First-principles data

At the SCAN+rVV10 level, Ba3TiSn2O9 (P-3m1) shows a theoretical largest gap near EF of 3.219 eV and a theoretical highest occupied to lowest unoccupied eigenvalue gap of 3.219 eV.
At the mBEEF level, Nb substituting for Ti in BaSrTiSe4 (P21/m) (1 in 4) shows a theoretical largest gap near EF of 1.567 eV and a theoretical highest occupied to lowest unoccupied eigenvalue gap of 0.508 eV.